{"formula": "the reaction Si3H8* → SiH3SiH2* + SiH3* on Si-terminated IrSi(011) (axes b < a < c) precovered with 5.1 F per nm²", "case": "1.57 nm² cell", "xc": "optB88-vdW//rev-vdW-DF2", "remark": "the same calculation in rev-vdW-DF2 missed its lab check on clean surfaces' barriers; the surface itself rearranges; only an estimate, as no saddle converged; the clean surface's value is doubtful; further bonds break past the saddle", "energy of the transition state less that on the clean surface, both relative to the gas [eV]": -0.19}
{"formula": "breaking of the Ga-As bond in a cluster model of GaAs, GaCl2(H2O)-AsH2, on reaction with HCl in the aqueous phase", "case": "3 extra explicit H2O, [preassociated etchant] = 1 M, via initial coordination of the entering group to the metal", "xc": "PBE0-D3(BJ)/SMD//B3LYP-D4", "remark": "this method missed its lab check; includes the metal's uptake of water; the metal may hold too few waters", "Gibbs energy of the second intermediate relative to the separated reactants (with the bond whole and a new group other than water on the metal, 25 °C) [kJ/mol]": 3.8}
{"formula": "Si", "sg": "Fd-3m, cubic", "case": "substitutional Zn on the Si site at the 90° Shockley partial dislocation, Burgers vector 1/6⟨112⟩, line along ⟨110⟩, glide plane (111), core structure: glide set, with the double-period reconstruction, one defect per 15.4 Å of line", "xc": "r2SCAN meta-GGA", "distance from Zn to its nearest atom (in the bulk, charge -1) [Å]": 2.34, "Löwdin charge of Zn (in the bulk, charge -1) [e]": 1.25, "Hirshfeld moment of Zn (in the bulk, charge -1) [μB]": 0.12}
{"formula": "anatase TiO2 (I41/amd) with a 6.25% Ta fraction on the Ti sublattice (1.8×10²¹ cm⁻³)", "case": "regularly spaced neutral dopants, constrained to the pristine r2SCAN cell, no SO coupling", "xc": "TASK on r2SCAN geometries", "remark": "not checked against measurements", "Fermi level above the conduction band edge [eV]": 0.442}
{"formula": "2H-MoS2", "sg": "P63/mmc", "case": "F on S's site next to Nb on Mo's site, 2H polytype, at the measured lattice, charge 0, atom: Nb with 1 F at 2.22 Å and 5 S at 2.42 to 2.43 Å, part of the defect", "xc": "PBEsol ΔSCF on r2SCAN geometries", "remark": "such values missed their lab check, which had only other elements", "core-level Nb 3d binding-energy shift (relative to Nb on Mo's site at charge -1) [eV]": 0.75}
{"formula": "polar Pca2₁ HfO2 with cation-site fractions of 6.25% La and 6.25% Ta", "case": "(001) thin film, in-plane biaxial strain -2%, one Hf28La2Ta2O64 quasirandom supercell, homogeneous ferroelectric switching along the polar/spacer layer-exchange path", "xc": "r2SCAN+rVV10", "remark": "this method missed its lab check; real films switch at far lower fields", "intrinsic coercive field from the path's steepest slope (forward) [MV/cm]": 15.6, "intrinsic coercive field from the path's steepest slope (backward) [MV/cm]": 16.7}
{"formula": "titanium silicide (TiSi2)", "sg": "Cmcm, orthorhombic", "case": "interstitial Ir (Ir_i)", "xc": "RPBE on r2SCAN geometries", "remark": "not checked against measurements", "solution energy (against bulk Ir) [eV]": 0.56}
{"formula": "HfS2 (P-3m1) with P on 2.08% of the S sites (6.2×10²⁰ cm⁻³)", "case": "bulk layered material, ordered neutral dopants, lattice constants fixed at pristine r2SCAN+rVV10 values, SOC neglected", "xc": "HSE06 on r2SCAN+rVV10 geometries", "remark": "not checked against measurements", "shift of the conduction band edge on doping (aligned at the host's cores) [eV]": 0.020, "spectral weight kept by the conduction band edge [%]": 99, "share of the conduction band edge on P [%]": 0.4, "spin splitting of the conduction band edge (minority minus majority) [eV]": 0.016}